Formula  System  Theory  Remark  Result
amorphous oxide with a metal composition of In:Ga:Zn = 10:1:1  In atom (bonded to 6 O; 2.80 Å from the defect) at an O vacancy with one H 3.1 Å away (charge -1; as H on metal; the missing O was bonded to 4 In; the metals nearest to the vacant site are In at 1.7 Å, In at 1.9 Å, In at 2.2 Å, In at 3.1 Å and In at 3.7 Å)  LAK on r²SCAN geometries  such values missed their lab check, which had only other elements; a learned potential made the glass; it may ionize in a larger cell; metals trap two of the electrons, and in HSE06 such forms are almost never as stable as charge +1  quadrupole coupling C_Q of ¹¹⁵In 321 MHz
amorphous In-Ga oxide (In:Ga = 2:1)  In atom (bonded to 6 O at 2.10 to 2.34 Å), defect-free, quenched sample 6  LAK on r²SCAN geometries  such values missed their lab check, which had only other elements; a learned potential made the glass  quadrupole coupling C_Q of ¹¹⁵In 104 MHz
amorphous In-Zn oxide (In:Zn = 5:1)  In atom (neighbours O at 2.06, 2.06, 2.17 and 2.17 Å; H at 1.87 Å; nearest metal Zn at 3.07 Å; 1.87 Å from the defect) at interstitial H (charge -1; as H on metal; nearest metals In at 1.9 Å, In at 2.0 Å, In at 2.8 Å, Zn at 3.0 Å and In at 3.2 Å)  HSE06 on r²SCAN geometries  such values missed their lab check, which had only other elements; a learned potential made the glass; usually not the lowest form at this charge; includes a lasting rearrangement of the glass  quadrupole coupling C_Q of ¹¹⁵In 358 MHz; field-gradient asymmetry η 0.50
amorphous oxide with a metal composition of In:Ga:Zn = 2:3:1  In atom (bonded to 5 O and 1 H; to 6 O without the defect; 1.92 Å from the defect) at interstitial H (charge -1; as H on metal; nearest metals In at 1.9 Å, In at 1.9 Å, In at 2.8 Å, Ga at 3.0 Å and Ga at 3.1 Å)  r2SCAN  such values missed their lab check, which had only other elements; a learned potential made the glass; usually not the lowest form at this charge; includes a lasting rearrangement of the glass  quadrupole coupling C_Q of ¹¹⁵In 252 MHz; field-gradient asymmetry η 0.21
amorphous In-Zn oxide (In:Zn = 1:2)  In atom (with a share of the trapped electrons; neighbours O at 2.11, 2.15, 2.26 and 2.31 Å; nearest metal In at 2.86 Å; 4.88 Å from the defect) at interstitial H (charge -1; as a hydroxyl; nearest metals Zn at 2.2 Å, Zn at 2.2 Å, Zn at 2.6 Å, In at 2.7 Å and In at 2.9 Å)  r2SCAN  such values missed their lab check, which had only other elements; a learned potential made the glass; it may ionize in a larger cell; metals trap two of the electrons, and in HSE06 such forms are almost never as stable as charge +1; the sign means little, as η is near 1  quadrupole coupling C_Q of ¹¹⁵In 189 MHz; field-gradient asymmetry η 0.94
amorphous oxide of In and Zn in the atomic ratio 1:1  In atom (bonded to 6 O; 2.33 Å from the defect) at an O vacancy (charge +2; the missing O was bonded to 4 In; nearest metals In at 2.2 Å, In at 2.3 Å, In at 2.4 Å, In at 2.8 Å and Zn at 3.2 Å)  LAK on r²SCAN geometries  such values missed their lab check, which had only other elements; a learned potential made the glass  quadrupole coupling C_Q of ¹¹⁵In -210 MHz
amorphous oxide with a metal composition of In:Ga:Zn = 2:1:3  In atom (bonded to 6 O; 3.15 Å from the defect) (the lower in coupling of 2 such) at interstitial H (charge -1; as a hydroxyl; nearest metals Zn at 2.5 Å, In at 2.7 Å, Zn at 2.7 Å, Zn at 2.8 Å and In at 3.1 Å)  r2SCAN  such values missed their lab check, which had only other elements; a learned potential made the glass; metals trap two of the electrons, and in HSE06 such forms are almost never as stable as charge +1; includes a lasting rearrangement of the glass  quadrupole coupling C_Q of ¹¹⁵In 126 MHz; field-gradient asymmetry η 0.66
amorphous In2O3  In atom (bonded to 5 O; 3.49 Å from the defect) at interstitial H (charge +1; as a hydroxyl; nearest metals In at 2.6 Å, In at 2.7 Å, In at 3.1 Å, In at 3.3 Å and In at 3.4 Å)  LAK on r²SCAN geometries  such values missed their lab check, which had only other elements; a learned potential made the glass; includes a lasting rearrangement of the glass  quadrupole coupling C_Q of ¹¹⁵In 251 MHz
amorphous In-Ga-Zn oxide (In:Ga:Zn = 4:1:1)  In atom (bonded to 5 O; to 4 O without the defect; 3.72 Å from the defect) at an O vacancy (charge +2; the missing O was bonded to 2 In and 1 Ga; nearest metals In at 2.0 Å, Ga at 2.1 Å, In at 2.7 Å, Zn at 3.1 Å and Ga at 3.1 Å)  LAK on r²SCAN geometries  such values missed their lab check, which had only other elements; a learned potential made the glass  quadrupole coupling C_Q of ¹¹⁵In -234 MHz
amorphous In-Ga-Zn oxide (In:Ga:Zn = 3:2:1)  In atom (bonded to 6 O; 3.43 Å from the defect) at interstitial H (charge +1; as a hydroxyl; nearest metals Ga at 2.5 Å, In at 2.6 Å, Ga at 2.6 Å, In at 2.7 Å and In at 2.8 Å)  LAK on r²SCAN geometries  such values missed their lab check, which had only other elements; a learned potential made the glass  quadrupole coupling C_Q of ¹¹⁵In 224 MHz
amorphous oxide of In and Ga in the atomic ratio 3:1  In atom (with a share of the trapped electrons; neighbours O at 2.14, 2.22, 2.24, 2.24 and 2.26 Å; nearest metal Ga at 3.15 Å; 1.98 Å from the defect) at an O vacancy (charge 0; the missing O was bonded to 3 In and 1 Ga; nearest metals Ga at 1.6 Å, In at 2.0 Å, In at 2.3 Å, In at 2.7 Å and Ga at 3.4 Å)  LAK on r²SCAN geometries  such values missed their lab check, which had only other elements; a learned potential made the glass; it may ionize in a larger cell; the sign means little, as η is near 1  quadrupole coupling C_Q of ¹¹⁵In -98 MHz; field-gradient asymmetry η 0.89
amorphous oxide with a metal composition of In:Ga:Zn = 3:1:1  In atom (bonded to 5 O and 1 H; to 6 O without the defect; 2.37 Å from the defect) at an O vacancy with one H 2.8 Å away (charge -1; as H on metal; the missing O was bonded to 3 In and 1 Ga; the metals nearest to the vacant site are Ga at 1.4 Å, In at 2.0 Å, In at 2.5 Å, In at 3.6 Å and Ga at 3.9 Å)  HSE06 on r²SCAN geometries  such values missed their lab check, which had only other elements; a learned potential made the glass; metals trap two of the electrons, and in HSE06 such forms are almost never as stable as charge +1  quadrupole coupling C_Q of ¹¹⁵In -239 MHz
amorphous oxide of In and Zn in the atomic ratio 1:5  In atom (bonded to 5 O; 2.98 Å from the defect) at an O vacancy holding two H (charge +2; as one H on metal and a hydroxyl; the missing O was bonded to 4 Zn; nearest metals Zn at 1.7 Å, Zn at 2.0 Å, Zn at 2.2 Å, Zn at 2.6 Å and In at 3.1 Å)  LAK on r²SCAN geometries  such values missed their lab check, which had only other elements; a learned potential made the glass; includes a lasting rearrangement of the glass  quadrupole coupling C_Q of ¹¹⁵In 170 MHz
amorphous In-Zn oxide (In:Zn = 2:1)  In atom (bonded to 6 O at 2.12 to 2.28 Å), defect-free, quenched sample 7  LAK on r²SCAN geometries  such values missed their lab check, which had only other elements; a learned potential made the glass  quadrupole coupling C_Q of ¹¹⁵In -166 MHz
amorphous In-Ga-Zn oxide (In:Ga:Zn = 5:1:3)  In atom (bonded to 5 O and 1 H; to 5 O without the defect; 2.27 Å from the defect) at interstitial H (charge -1; as H on metal; nearest metals Zn at 1.7 Å, Zn at 1.9 Å, In at 2.3 Å, Ga at 2.4 Å and Zn at 3.1 Å)  LAK on r²SCAN geometries  such values missed their lab check, which had only other elements; a learned potential made the glass; usually not the lowest form at this charge  quadrupole coupling C_Q of ¹¹⁵In -77 MHz
a-InGaZnO<sub>4</sub> (cooling rate 270 K/ps)  In atom (with a share of the trapped electrons; neighbours O at 2.11, 2.11 and 2.19 Å; nearest metal Ga at 2.62 Å; 1.33 Å from the defect) at an O vacancy with one H 2.7 Å away (charge -1; as H on metal; the missing O was bonded to 1 In, 1 Ga and 1 Zn; the metals nearest to the vacant site are In at 1.3 Å, Ga at 1.6 Å, Zn at 2.7 Å, In at 3.1 Å and Ga at 3.4 Å)  r2SCAN  such values missed their lab check, which had only other elements; a learned potential made the glass; metals trap two of the electrons, and in HSE06 such forms are almost never as stable as charge +1  quadrupole coupling C_Q of ¹¹⁵In -283 MHz; field-gradient asymmetry η 0.61
amorphous oxide with a metal composition of In:Ga:Zn = 2:1:2  In atom (with a share of the trapped electrons; neighbours O at 2.20, 2.21, 2.28, 2.36 and 2.38 Å; nearest metal In at 2.85 Å; 2.12 Å from the defect) at an O vacancy holding one H (charge -1; as H on metal; the missing O was bonded to 2 In and 2 Zn; nearest metals In at 2.0 Å, Zn at 2.0 Å, In at 2.1 Å, Zn at 2.3 Å and Ga at 3.4 Å)  HSE06 on r²SCAN geometries  such values missed their lab check, which had only other elements; a learned potential made the glass; it may ionize in a larger cell; metals trap two of the electrons, and in HSE06 such forms are almost never as stable as charge +1  quadrupole coupling C_Q of ¹¹⁵In -261 MHz; field-gradient asymmetry η 0.81
amorphous oxide of In and Ga in the atomic ratio 1:2  In atom (bonded to 6 O; 3.98 Å from the defect) at an O vacancy holding one H (charge -1; as H on metal; the missing O was bonded to 1 In and 2 Ga; nearest metals Ga at 1.7 Å, Ga at 1.9 Å, In at 2.2 Å, In at 3.2 Å and Ga at 3.5 Å)  HSE06 on r²SCAN geometries  such values missed their lab check, which had only other elements; a learned potential made the glass; the structure isn't a minimum in HSE06; metals trap two of the electrons, and in HSE06 such forms are almost never as stable as charge +1  quadrupole coupling C_Q of ¹¹⁵In -162 MHz
amorphous oxide with a metal composition of In:Ga:Zn = 1:1:2  In atom (bonded to 5 O at 2.06 to 2.30 Å), sample 7, generated by quenching, no defect introduced  r²SCAN with semicore states  such values missed their lab check, which had only other elements; a learned potential made the glass  quadrupole coupling C_Q of ¹¹⁵In 362 MHz
amorphous oxide of In and Zn in the atomic ratio 1:3  In atom (bonded to 5 O at 2.06 to 2.28 Å), sample 5, generated by quenching, no defect introduced  r²SCAN with semicore states  such values missed their lab check, which had only other elements; a learned potential made the glass  quadrupole coupling C_Q of ¹¹⁵In -253 MHz